Simulation summary

crystal & symmetry & theory & Im(ñ) of the film at 532 nm & optical constant n of the film at a wavelength of 532 nm \\
\hline
rhombohedral Zn$_{2}$GeO$_{4}$ & - & r2SCAN with the gap of HSE06, with independent particles & 0.00 & 1.78 \\
ordered BaZr$_{0.75}$Ti$_{0.25}$O$_{3}$ & P4/mmm, No. 123 & r2SCAN with the gap of HSE06, with independent particles & 0.00 & 2.16 \\
calcium titanium oxide (CaTi$_{5}$O$_{11}$) & Pnma, No. 62 & r2SCAN with the gap of HSE06, with independent particles & 0.00 & 2.25 \\
SrTa2O6 & Pnma & r2SCAN with the gap of HSE06, with independent particles & 0.00 & 2.11 \\
RbTl3(TeO3)2 & P321 & r2SCAN with the gap of HSE06, with independent particles & 0.00 & 2.14 \\
Aurivillius-phase Sr$_{2}$Bi$_{4}$Ti$_{5}$O$_{18}$ & Aea2, No. 41 & r2SCAN with the gap of HSE06, with independent particles & 0.00 & 2.40 \\
LiBaBO$_{3}$ & P2$_{1}$/c, No. 14 & r2SCAN with the gap of HSE06, with independent particles & 0.00 & 1.74 \\
lithium beryllium nitride (LiBeN) & P2$_{1}$/c, No. 14 & r2SCAN with the gap of HSE06, with independent particles & 0.00 & 2.05 \\
barium copper oxide (Ba$_{2}$Cu$_{2}$O$_{3}$) & C2/m, No. 12 & r2SCAN with the gap of HSE06, with independent particles & 0.00 & 2.06 \\
bismuth niobium oxide (Bi$_{4}$Nb$_{2}$O$_{11}$) & P$\bar{1}$, No. 2 & r2SCAN with the gap of HSE06, with independent particles & 0.00 & 2.48 \\
Ba4Nb2WO12 & R3m & r2SCAN with the gap of HSE06, with independent particles & 0.00 & 2.21 \\
BaZnO2 & P3121 & r2SCAN with the gap of HSE06, with independent particles & 0.00 & 1.96 \\
tetragonal perovskite SrSnO$_{3}$ & - & r2SCAN with the gap of HSE06, with independent particles & 0.00 & 1.96 \\
calcium zinc oxide (CaZn$_{7}$O$_{8}$) & P3m1, No. 156 & r2SCAN with the gap of HSE06, with independent particles & 0.00 & 2.03 \\
Bi2WO6 & Aea2 & r2SCAN with the gap of HSE06, with independent particles & 0.00 & 2.40 \\
Ba$_{4}$InSbO$_{8}$ & Cmmm, No. 65 & r2SCAN with the gap of HSE06, with independent particles & 0.00 & 1.99 \\